Simulation summary

Q: What does r2SCAN+rVV10 give for AcBi2 (P-1)?
A: The theoretical band-gap energy is 0.00 eV.

Task: estimate the r2SCAN, with independent particles result for Ta3Bi (Pm-3n).
Answer: film extinction coefficient at 193 nm 2.29, film refractive index at 193 nm 1.84 and absorber thickness for OD = 3 at λ = 193 nm 46 nm

Task: estimate the r²SCAN result for Sr2MnWO6(1 0 -1) (P2_1/c).
Answer: surface energy σ 1.15 J m-2

Task: estimate the a fit to the RPA's screening (on r2SCAN's bands) result for CaAs2O6 (P-31m).
Answer: inverse screening length μ 1.46 Å⁻¹

Task: estimate the linear response in PBEsol, with spin-orbit coupling result for NbPo3 (Cmcm).
Answer: electron-phonon coupling strength (SOC included) 0.36

Q: What does HSE give for SrB2C8 (C2/c)?
A: The E_form is -0.15 eV/atom.

Q: What does r²SCAN give for Sc4N3 (Pm-3m)?
A: The theoretical density is 4.04 g/cm^3, the energy relative to competing phases is 89 meV/atom, the cohesive energy (E_coh) is 6.15 eV/atom and the DOS(E_F) is 0.49 per eV per atom.

Q: What does r2SCAN+rVV10 give for inverse perovskite Sr3GeO(1 0 0) (Pnma)?
A: The ionization potential (IP) is 1.95 eV.

Task: estimate the r²SCAN result for KGeNbO5 (Pna2_1).
Answer: modulus of rigidity (G) 41 GPa and Young's modulus E 102 GPa

Task: estimate the r²SCAN result for Li2PtAl3O6 (P6_3/mmc).
Answer: 633 nm reflectivity contrast between light polarizations 3 points, mean imaginary relative permittivity ε″ due to interband transitions in the 800–2500 nm range 2.8, average 700–1350 nm optical absorption per particle volume for a small spherical nanoparticle in water 21.3 μm² per μm³ and average 400–700 nm optical absorption per particle volume for a small spherical nanoparticle in water 13.9 μm² per μm³

Task: estimate the r²SCAN result for BiScTeO6 (P-31c).
Answer: modulus of rigidity (G) 65 GPa and Young's modulus E 168 GPa

Q: What does r²SCAN give for TiSn5O3 (P21)?
A: The net spin moment is 0.00 μB/atom.

Q: What does r2SCAN, at 300 K with vibrations give for MgCo2O4 (R3m)?
A: The V(300 K) from r2SCAN with phonon contributions is 9.67 Å³ per atom.

Task: estimate the r²SCAN result for HgAlSbTe (Pmm2).
Answer: V/N 32.4 Å³ per atom

Q: What does r2SCAN+rVV10 give for ZnSn7O8(11-20) (R3)?
A: The surface energy σ is 0.47 J m-2.

Task: estimate the r²SCAN result for BaBi4Ti2Sn2O15 (Cmc2_1).
Answer: modulus of rigidity (G) 53 GPa and Young's modulus E 130 GPa